Simulation summary

formula, symmetry, system, method, remark, surface energy σ [J/m²]
hexagonal NbV₂(10-10) surface, P6₃/mmc, 4.4 Å film, r2SCAN, -, 2.82
trigonal La₃Pd₆Zn₂Al(10-10) surface, P-3m1, 9.8 Å film, WC, doubtful: it includes the strain energy of another functional's geometry, 1.27